First-principles data

Compound  Symmetry  Case  Method  Remark  Result  lab value
tetragonal O₄Pb₃  -  -  optB86b-vdW  doubtful: it includes the strain energy of another functional's geometry  heat of formation -1.23 eV per atom  formation enthalpy = -1.0637 eV/atom (minium, tetragonal, 298 K)
GeN₄Si₂  R3m, rhombohedral  v_{Ge}⁰ (4-fold site), 28-atom cell, from the pure elements  DFT-r2SCAN  doubtful: it includes the strain energy of another functional's geometry  defect formation enthalpy ΔHf 8.72 eV  -
ordered Si₀.₂₅Ge₀.₇₅  P-4m2, tetragonal  -  PET-OMat-S (machine-learned potential)  -  volume 22.9 A^3/atom  -
A-type O₃Y₂  P-3m1, trigonal  (0001) surface plane, 17.4 Å film  HSEsol  -  IP 7.42 eV  -
Ge₃N₄  P31c, trigonal  -  SevenNet-l3i5 (machine-learned potential)  -  heat of formation -0.09 eV per atom  Ge3N4 (phase not stated): formation enthalpy = -15.1 kcal/mol (298 K)
Ge₃Si₃VW₂  Cm, monoclinic  As_{Si} (next to 2 Ge, 3 Si, 2 V and 3 W), 1 in 9  DFT-PBEsol  -  energy of substitution 0.55 eV  -
MgO₃Zn₂  Immm, orthorhombic  (001) surface plane, 9.0 Å film  MACE-MPA-0 (machine-learned potential)  -  surface energy 1.40 J/m2  -
MoS₂Te₂V  P3m1, trigonal  Va_{V}⁰, 24-atom cell, from the pure elements  MACE-MPA-0 (machine-learned potential)  doubtful: it includes the strain energy of another functional's geometry  defect formation enthalpy ΔHf 2.25 eV  -
S₅Se₃Sn₃Zr  P1, triclinic  -  PET-MAD-S 1.6+D3(BJ) (machine-learned potential)  -  B0 36 GPa  -
ScInAl2O6  R3  neutral In vacancy, 40-atom cell  HSEsol  -  calculated largest Eg near the Fermi energy 3.307 eV; calculated E_LUMO − E_HOMO 0.836 eV; total magnetization of the cell 3 μB; max. atomic spin moment ms 0.647 μB  -
ordered Ga₀.₅Al₀.₅N  P3m1, trigonal  -  PBE0@PBE  -  calculated electronic band gap 4.54 eV  -
InGa5P3Sb3  Pm  -  DFT-PBEsol  doubtful: the gap is so narrow that the bands may be crossed or inverted  calculated electronic band gap 0.11 eV  -
Cu₂Te₂Tl  I4/mmm, tetragonal  Ni_{Cu}, 10% Ni  DFT-PBEsol  -  lattice constant a 3.894 Å; lattice parameter c 15.36 Å; average distance from the dopant site to its 8 nearest neighbors 2.634 Å; per-atom volume change ΔV/V0 -0.874 %  -
BiInIr  F-43m, cubic  (110) surface plane, 9.1 Å film  PW91  doubtful: it includes the strain energy of another functional's geometry  surface energy 0.71 J/m2  -
AlGaInP₃  P3m1, trigonal  (11-20) surface plane, 4.0 Å film  HSE06@PBE  -  calculated electronic band gap 2.75 eV  -
Ge₃STe₂  Cm, monoclinic  (010) surface plane, 8.1 Å film  DFT-PBEsol  -  calculated minimum vertical band gap 0.796 eV  -
Al₂As₄In₃P  Cm, monoclinic  Zn_{Al} (site 2 of 2), 1 in 6  DFT-PBEsol  doubtful  energy of substitution 0.95 eV  -
AlN  F-43m, cubic  -  LAK  -  calculated electronic band gap 4.38 eV  band gap = 5.34 eV (zinc blende, indirect)
L12 TiZn₃  -  -  optB86b-vdW  doubtful: it includes the strain energy of another functional's geometry  heat of formation -0.20 eV per atom  -
Fe  Fm-3m, cubic  (001) surface plane, 9.1 Å film  PET-OMat-S (machine-learned potential)  -  surface energy 2.59 J/m2  Fe (phase not stated): mean surface energy = 2 J/m² (solid, at elevated temperature)
AlGa₂InS₆  R3, rhombohedral  -  PBE+D3(BJ)  -  volume 18.8 A^3/atom  -
Cd₄MgSe₆Zn  Cm, monoclinic  v_{Se}⁰ (site 5 of 6), 36-atom cell  HSEsol  -  calculated largest Eg near the Fermi energy 2.282 eV; calculated E_LUMO − E_HOMO 2.282 eV  -
C₄CrMoW₂  Pmm2, orthorhombic  -  SCAN  -  electronic DOS in a window of about ±0.4 eV centered on the Fermi energy 0.222 states/eV per atom  -
Al₂NP  R3m, rhombohedral  (11-20) surface plane, 3.4 Å film  DFT-HSE06  -  IP 6.46 eV  -
ordered Ta₀.₂₅Nb₀.₇₅O₂  Cmmm, orthorhombic  v_{O}⁰ (site 2 of 3), 24-atom cell, from the pure elements  DFT-PBE  doubtful: it includes the strain energy of another functional's geometry  defect formation enthalpy ΔHf 5.50 eV  -
Na₆SiTe  P-6m2, hexagonal  (11-20) surface plane, 8.0 Å film  DFT-PBE  -  WF 2.90 eV  -
Ge₃Si₂Sn  P3m1, trigonal  v_{Si}⁰ (site 2 of 2), 24-atom cell, from the pure elements  DFT-r2SCAN  doubtful: it includes the strain energy of another functional's geometry  defect formation enthalpy ΔHf 2.57 eV  -
PbS₂Sn  Amm2, orthorhombic  Pb_{S}⁰ (5-fold site), 24-atom cell, from the pure elements  DFT-PBEsol  -  defect formation enthalpy ΔHf 2.61 eV  -
C₂NbTi  R-3m, rhombohedral  Mo_{Ti}, 1 in 7  PET-OMat-S (machine-learned potential)  -  energy of substitution 1.85 eV  -
Ge₂Sb₂Te₅  P-1, triclinic  (110) surface plane, 10.1 Å film  PET-OMat-S (machine-learned potential)  -  surface energy 0.12 J/m2  -
Al₄CuRh  I422, tetragonal  (100) surface plane, 12.0 Å film  DFT-PBE  doubtful: it includes the strain energy of another functional's geometry  surface energy 1.52 J/m2  -
1T-HfS₂  P-3m1, trigonal  Sc_{Hf}, under +3% of biaxial strain in the (0001) plane, 1 in 9  DFT-HSE06  doubtful  total magnetization of the cell 1 μB  -